{"compound": "MoKCs2F6", "space_group": "Fm-3m, cubic", "system": "neutral cesium-site vacancy (V_Cs), 30-atom cell, from the pure elements", "method": "PBEsol", "E_f [eV]": 2.06}